First-principles data

r2SCAN meta-GGA predicts that Gd6IrO12 (R-3) (at 600 K) has a phonon frequency at 50% of cumulative κ$_{lat}$ (grain size 100 nm) of 56 cm^-1 and a phonon frequency at 90% of cumulative κ$_{lat}$ (grain size 100 nm) of 207 cm^-1.

r2SCAN+U predicts that rhombohedral BaNi$_{2}$O$_{8}$P$_{2}$ (R$\bar{3}$, No. 148) (calculated at 600 K) has a phonon frequency at 50% of cumulative κ$_{lat}$ (grain size 100 nm) of 93 cm^-1 and a phonon frequency at 90% of cumulative κ$_{lat}$ (grain size 100 nm) of 299 cm^-1.

r2SCAN+U predicts that triclinic CaO$_{6}$Sc$_{2}$V (P1, No. 1) (calculated at 300 K) has a phonon frequency at 50% of cumulative κ$_{lat}$ (grain size 100 nm) of 90 cm^-1 and a phonon frequency at 90% of cumulative κ$_{lat}$ (grain size 100 nm) of 245 cm^-1.

r2SCAN meta-GGA gives tetragonal ordered Sr$_{0.8}$Ca$_{0.2}$F$_{2}$ (I4/m, No. 87) (calculated at 600 K) a phonon frequency at 50% of cumulative κ$_{lat}$ (grain size 100 nm) of 72 cm^-1 and a phonon frequency at 90% of cumulative κ$_{lat}$ (grain size 100 nm) of 221 cm^-1.

r2SCAN+rVV10 gives BaGd2Se4 (Pnma) (at 300 K) a phonon frequency at 50% of cumulative κ$_{lat}$ (grain size 100 nm) of 49 cm^-1 and a phonon frequency at 90% of cumulative κ$_{lat}$ (grain size 100 nm) of 106 cm^-1.

r2SCAN+rVV10 predicts that orthorhombic CaSn$_{4}$Te$_{5}$ (Immm, No. 71) (calculated at 300 K) has a phonon frequency at 50% of cumulative κ$_{lat}$ (grain size 100 nm) of 55 cm^-1 and a phonon frequency at 90% of cumulative κ$_{lat}$ (grain size 100 nm) of 93 cm^-1.

r2SCAN+rVV10 predicts that monoclinic S$_{4}$Sn$_{3}$ (C2/m, No. 12) (calculated at 300 K) has a phonon frequency at 50% of cumulative κ$_{lat}$ (grain size 100 nm) of 58 cm^-1 and a phonon frequency at 90% of cumulative κ$_{lat}$ (grain size 100 nm) of 186 cm^-1.

r2SCAN+U predicts that B$_{7}$Cr$_{3}$IO$_{13}$ boracite (calculated at 300 K) has a phonon frequency at 50% of cumulative κ$_{lat}$ (grain size 100 nm) of 79 cm^-1 and a phonon frequency at 90% of cumulative κ$_{lat}$ (grain size 100 nm) of 368 cm^-1.

r2SCAN+U predicts that TlMnF4 (C2/c) (at 300 K) has a phonon frequency at 50% of cumulative κ$_{lat}$ (grain size 100 nm) of 74 cm^-1 and a phonon frequency at 90% of cumulative κ$_{lat}$ (grain size 100 nm) of 525 cm^-1.

r2SCAN meta-GGA gives rhombohedral Ca$_{2}$O$_{6}$SnZr (R3, No. 146) (calculated at 300 K) a phonon frequency at 50% of cumulative κ$_{lat}$ (grain size 100 nm) of 98 cm^-1 and a phonon frequency at 90% of cumulative κ$_{lat}$ (grain size 100 nm) of 264 cm^-1.

r2SCAN+rVV10 gives rhombohedral CaS$_{8}$SrY$_{4}$ (R3m, No. 160) (calculated at 300 K) a phonon frequency at 50% of cumulative κ$_{lat}$ (grain size 100 nm) of 52 cm^-1 and a phonon frequency at 90% of cumulative κ$_{lat}$ (grain size 100 nm) of 147 cm^-1.

r2SCAN meta-GGA gives Gd4GeO8 (Pnma) (at 600 K) a phonon frequency at 50% of cumulative κ$_{lat}$ (grain size 100 nm) of 67 cm^-1 and a phonon frequency at 90% of cumulative κ$_{lat}$ (grain size 100 nm) of 313 cm^-1.